First-principles data

AlN(0001), with NH2 on three in four of the top Al atoms and NH3 on the rest, reaction NH2* + EtOH → OEt* + NH3 (EtOH = ethanol), 1.00 nm² cell, gas at 10 Pa | transition-state theory on rev-vdW-DF2//r2SCAN+rVV10 (remark: this method missed its lab check on sticking probabilities; an unconfirmed saddle; the polar slab has an unscreened field; with estimated vibrations) | Arrhenius activation energy of the reaction from the adsorbed state at 250 °C 2.88 eV | log10 of the rate constant from the adsorbed state in s⁻¹ at 250 °C -14.8 | lg of the reactive collision probability at the surface at 250 °C -30.8
amorphous Si₃N₄ with surface densities of 4.3 NH₂ and 4.3 NH per nm², reaction N-H* + Ru(tmm)(CO)3 → N-Ru(CO)3(tmm·H)* (Ru(tmm)(CO)3 = tricarbonyl(trimethylenemethane)ruthenium) at a full inhibitor layer of dichlorodimethylsilane (bound by SiMe2Cl2 + H* → SiC2H6Cl* + HCl; 2.6 per nm²), less one molecule per cell,, surface cell area 1.16 nm², p = 10 Pa | transition-state theory on rev-vdW-DF2//r2SCAN+rVV10 (remark: not checked against measurements; from a constrained structure, not a true saddle; its edge-sharing tetrahedra may be unusually reactive; one patch of a glass that a learned potential made; the slab has a lower form; the true top may be higher; with estimated vibrations) | Arrhenius activation energy of the reaction from the adsorbed state at 250 °C 1.18 eV | log10 of the rate constant from the adsorbed state in s⁻¹ at 250 °C 1.8 | log10(k_−1/s⁻¹) for the reverse step at 250 °C 7.9 | log10 of the site-normalized forward reaction rate in s⁻¹ at 250 °C, treating the reaction as irreversible -7.7
Si(110) slab with one H adsorbed on each Si atom of the top layer, reaction Si-H* + SiHCl3 → Si-Cl* + SiH2Cl2, surface cell area 1.25 nm², p = 10 Pa | transition-state theory on HSE06-D3(BJ)//r2SCAN+rVV10 (remark: r2SCAN+rVV10 missed its lab check on sticking probabilities) | Arrhenius activation energy of the reaction from the adsorbed state at 250 °C 1.86 eV | log10 of the rate constant from the adsorbed state in s⁻¹ at 250 °C -6.1 | log10(k_−1/s⁻¹) for the reverse step at 250 °C -6.8 | lg of the reactive collision probability at the surface at 250 °C -19.1
amorphous TiO2 with 4.1 OH per nm², carrying the product of O-H* + MoCl5 → O-MoCl4* + HCl, reaction MoCl4* + H2 → MoHCl3* + HCl, 1.46 nm² cell, gas at 10 Pa | transition-state theory on rev-vdW-DF2//r2SCAN+rVV10 (remark: not checked against measurements; one patch of a glass that a learned potential made) | Arrhenius activation energy of the reaction from the adsorbed state at 250 °C 1.23 eV | log10 of the rate constant from the adsorbed state in s⁻¹ at 250 °C 0.1 | log10(k_−1/s⁻¹) for the reverse step at 250 °C 12.4 | Arrhenius activation energy for product desorption into the gas phase at 250 °C 0.44 eV | log10 of the first-order rate constant for desorption of the gaseous product in s⁻¹ at 250 °C 11.2 | lg of the reactive collision probability at the surface at 250 °C -14.5
non-crystalline SiO₂ with 4.1 surface OH groups per square nanometer, reaction OH* + BuSH → SBu* + H2O (BuSH = butanethiol), surface cell area 1.45 nm², p = 10 Pa | transition-state theory on ωB97M-V//r2SCAN+rVV10 (remark: r2SCAN+rVV10 missed its lab check on sticking probabilities; one patch of a glass that a learned potential made; the slab has a lower form) | Arrhenius activation energy of the reaction from the adsorbed state at 250 °C 1.65 eV | log10 of the rate constant from the adsorbed state in s⁻¹ at 250 °C -4.0 | log10(k_−1/s⁻¹) for the reverse step at 250 °C 7.3 | lg of the reactive collision probability at the surface at 250 °C -13.5
native copper oxide modeled as Cu₂O(100) with 5.6 bridging OH nm⁻², reaction C6H11O* + H2O → C6H12O + OH* at a full inhibitor layer of 3-hexyne (bound by hexyne + H* → C6H11*; 2.8 per nm²), surface cell area 1.43 nm², p = 10 Pa | transition-state theory on HSE06-D3(BJ)//r2SCAN+rVV10 (remark: r2SCAN+rVV10 missed its lab check on layers' densities and losses; the adsorbed and transition states count from slightly different forms of the surface; the reference surface relaxed to a lower form) | Arrhenius activation energy of the reaction from the adsorbed state at 250 °C 0.89 eV | log10 of the rate constant from the adsorbed state in s⁻¹ at 250 °C 3.5
clean Ru(0001) surface, reaction [C6H5N]H* + Hf(OtBu)4 → [C6H5N]Hf(OtBu)3* + tBuOH (Hf(OtBu)4 = tetrakis(tert-butoxo)hafnium) at a full inhibitor layer of aniline (bound by aniline → C6H6N* + ½ H2; 1.9 per nm²), surface cell area 1.57 nm², p = 10 Pa | transition-state theory on r2SCAN+rVV10 (remark: not checked against measurements; with estimated vibrations) | Arrhenius activation energy of the reaction from the adsorbed state at 250 °C 0.69 eV | base-10 logarithm of the Arrhenius A factor for reaction from the adsorbed precursor state in s⁻¹ at 250 °C 13.1 | log10 of the rate constant from the adsorbed state in s⁻¹ at 250 °C 6.4 | log10(k_−1/s⁻¹) for the reverse step at 250 °C 7.9 | Arrhenius activation energy for product desorption into the gas phase at 250 °C 0.89 eV | log10 of the pre-exponential factor for product desorption in s⁻¹ at 250 °C 14.4
Si0.5Ge0.5(100)-(2×1), with one H on each dimer atom, reaction BuSH → SBu* + H* (by S-H scission, opening one of the surface's Si-Ge bonds; BuSH = butanethiol), 1.22 nm² cell, gas at 10 Pa | transition-state theory on HSE06-D3(BJ)//r2SCAN+rVV10 (remark: r2SCAN+rVV10 missed its lab check on sticking probabilities; a higher saddle may lie on the way; one random arrangement of the alloy; the saddle covers only part of the step) | Arrhenius activation energy of the reaction from the adsorbed state at 250 °C 1.15 eV | log10 of the rate constant from the adsorbed state in s⁻¹ at 250 °C 0.4 | log10(k_−1/s⁻¹) for the reverse step at 250 °C -1.7 | log10 of the site-normalized forward reaction rate in s⁻¹ at 250 °C, treating the reaction as irreversible -8.1
non-crystalline Al₂O₃ with 7.2 surface OH groups per square nanometer, reaction O-H* + Ru(cymene)(chd) → O-Ru(cymene)(chd·H)* (Ru(cymene)(chd) = (1,3-cyclohexadiene)(p-cymene)ruthenium), surface cell area 1.11 nm², p = 10 Pa | transition-state theory on ωB97M-V//r2SCAN+rVV10 (remark: r2SCAN+rVV10 missed its lab check on sticking probabilities; a lower path may exist; crowded by its periodic images; includes a surface proton's move; one patch of a glass that a learned potential made; the saddle may be that of another motion; the slab has a lower form) | Arrhenius activation energy of the reaction from the adsorbed state at 250 °C 0.98 eV | log10 of the rate constant from the adsorbed state in s⁻¹ at 250 °C 2.1 | log10 of the site-normalized forward reaction rate in s⁻¹ at 250 °C, treating the reaction as irreversible 0.1
amorphous Ta2O5 with 4.7 OH per nm², reaction O-H* + Ru(EtCp)2 → O-Ru(EtCp)* + EtCpH (Ru(EtCp)2 = bis(ethylcyclopentadienyl)ruthenium) at a full inhibitor layer of ethanol (bound by EtOH + OH* → C2H5O* + H2O; 4.7 per nm²), less one molecule per cell,, 1.27 nm² cell, gas at 10 Pa | transition-state theory on HSE06-D3(BJ)//r2SCAN+rVV10 (remark: not checked against measurements; from a constrained structure, not a true saddle; one patch of a glass that a learned potential made; the slab has a lower form; with estimated vibrations) | Arrhenius activation energy of the reaction from the adsorbed state at 250 °C 2.00 eV | log10 of the rate constant from the adsorbed state in s⁻¹ at 250 °C -7.2 | log10(k_−1/s⁻¹) for the reverse step at 250 °C 10.2 | lg of the reactive collision probability at the surface at 250 °C -17.5
clean Mo(110) surface, reaction Mo(C6H6)2 → C12H11Mo* + H* (by C-H scission) at a full inhibitor layer of butanethiol (bound by BuSH → C4H9S* + ½ H2; 5.9 per nm²), surface cell area 1.54 nm², p = 10 Pa | transition-state theory on r2SCAN+rVV10 (remark: not checked against measurements; from a constrained structure, not a true saddle; the inhibitors move aside, over an unknown barrier; with estimated vibrations) | Arrhenius activation energy of the reaction from the adsorbed state at 250 °C 6.43 eV | base-10 logarithm of the Arrhenius A factor for reaction from the adsorbed precursor state in s⁻¹ at 250 °C 11.8 | log10 of the rate constant from the adsorbed state in s⁻¹ at 250 °C -50.2
bare Si-Co-Si-terminated CoSi₂(111) surface, reaction HfCl4 → HfCl3* + Cl*, surface cell area 1.10 nm², p = 10 Pa | transition-state theory on r2SCAN+rVV10 (remark: this method missed its lab check on sticking probabilities; a higher saddle may lie on the way; an unconfirmed saddle; with estimated vibrations) | Arrhenius activation energy of the reaction from the adsorbed state at 250 °C 0.11 eV | base-10 logarithm of the Arrhenius A factor for reaction from the adsorbed precursor state in s⁻¹ at 250 °C 13.1 | log10 of the rate constant from the adsorbed state in s⁻¹ at 250 °C 12.1 | log10(k_−1/s⁻¹) for the reverse step at 250 °C 11.0 | log10 of the site-normalized forward reaction rate in s⁻¹ at 250 °C, treating the reaction as irreversible 4.1
TiN(111) surface with 1 ML of NH at the lattice positions of the next N layer, reaction N-H* + HfCl4 → N-HfCl3* + HCl, surface cell area 0.93 nm², p = 10 Pa | transition-state theory on optB88-vdW//r2SCAN+rVV10 (remark: r2SCAN+rVV10 missed its lab check on sticking probabilities) | Arrhenius activation energy of the reaction from the adsorbed state at 250 °C 0.28 eV | log10 of the rate constant from the adsorbed state in s⁻¹ at 250 °C 10.2 | log10(k_−1/s⁻¹) for the reverse step at 250 °C 6.5 | lg of the reactive collision probability at the surface at 250 °C 0.0
bare W(110), reaction Hf(NMe2)4 → C8H23HfN4* + H* (by C-H scission; Hf(NMe2)4 = tetrakis(dimethylamido)hafnium) at a full inhibitor layer of ethanol (bound by EtOH → C2H5O* + ½ H2; 6.7 per nm²), less one molecule per cell,, 1.48 nm² cell, gas at 10 Pa | transition-state theory on r2SCAN+rVV10 (remark: not checked against measurements; the reference layer relaxed to a lower form; with estimated vibrations) | Arrhenius activation energy of the reaction from the adsorbed state at 250 °C 1.16 eV | base-10 logarithm of the Arrhenius A factor for reaction from the adsorbed precursor state in s⁻¹ at 250 °C 8.5 | log10 of the rate constant from the adsorbed state in s⁻¹ at 250 °C -2.7 | log10(k_−1/s⁻¹) for the reverse step at 250 °C 11.1 | lg of the reactive collision probability at the surface at 250 °C -16.0
bare (001) face of TiSi₂ in the C54 structure (Strukturbericht notation), reaction Ru(dmbd)(CO)3 → C9H9O3Ru* + H* (by C-H scission; Ru(dmbd)(CO)3 = tricarbonyl(2,3-dimethylbutadiene)ruthenium), surface cell area 1.57 nm², p = 10 Pa | transition-state theory on rev-vdW-DF2//r2SCAN+rVV10 (remark: this method missed its lab check on sticking probabilities; other bonds change too; the slab has a lower form) | Arrhenius activation energy of the reaction from the adsorbed state at 250 °C 0.97 eV | log10 of the rate constant from the adsorbed state in s⁻¹ at 250 °C 2.2 | log10(k_−1/s⁻¹) for the reverse step at 250 °C 9.8 | lg of the reactive collision probability at the surface at 250 °C 0.0
non-crystalline HfO₂ with 6.7 surface OH groups per square nanometer, reaction O-H* + HfCpCl3 → O-HfCl3* + CpH (HfCpCl3 = trichloro(cyclopentadienyl)hafnium), surface cell area 1.19 nm², p = 10 Pa | transition-state theory on ωB97M-V//r2SCAN+rVV10 (remark: r2SCAN+rVV10 missed its lab check on sticking probabilities; one patch of a glass that a learned potential made) | Arrhenius activation energy of the reaction from the adsorbed state at 250 °C 1.28 eV | log10 of the rate constant from the adsorbed state in s⁻¹ at 250 °C 1.1 | log10(k_−1/s⁻¹) for the reverse step at 250 °C 7.0 | lg of the reactive collision probability at the surface at 250 °C 0.0